Simulation summary

Crystal  Space group  Method  Remark  Result
Cd$_4$MgTe$_5$  Imm2  PET-MAD-S 1.6 (machine-learned potential)  without LO-TO splitting  top zone-centre optical mode 253 cm^-1
Ba$_2$TlSbO$_6$  I4/m  DFT (r2SCAN)  -  m$_e$* 0.30 m0
Cs$_2$Te$_5$  C2/m  DFT (r2SCAN)  -  m$_e$* 0.33 m0
Rb2Cs2OIBr  I4mm  DFT (PBEsol)  doubtful  reciprocal of the direction-averaged inverse hole effective mass 1.337 m0
La4AlPt3Ge4  C2  DFT (PBEsol)  -  atomic volume 22.6 Å3/atom
Li$_2$PbSnCl$_6$  R3  DFT (PBEsol)  -  second-order elastic constant C$_{13}$ 11.45 GPa; second-order elastic constant C$_{33}$ 25.60 GPa; second-order elastic constant C$_{44}$ 9.60 GPa; ν$_H$ 0.314; longitudinal wave velocity of the polycrystalline aggregate 2.850 km s⁻¹; polycrystalline shear wave velocity 1.484 km s⁻¹
SrZn$_2$O$_3$  Cmmm  DFT (PBEsol)  -  atomic volume 13.7 Å3/atom
Cd6TeS5  Cm  PET-OMat-S+D3(BJ) (machine-learned potential)  -  bulk elastic modulus 25 GPa
LiZnP  P4/nmm  TASK  -  reciprocal of the direction-averaged inverse hole effective mass 0.373 m0
CdGa$_2$Se$_3$Te  P1  DFT (r2SCAN)  -  formation energy -0.67 eV per atom
HfPdGa  P$\bar{6}$m2  mBEEF  -  D(E) averaged from about 0.2 eV below to about 0.2 eV above E$_F$ 0.574 states/eV per atom; mean Fermi velocity ⟨v$_F$⟩ 4.850 10⁵ m/s
GeSSe  P3m1  r2SCAN+D3(BJ)  without LO-TO splitting  top zone-centre optical mode 389 cm^-1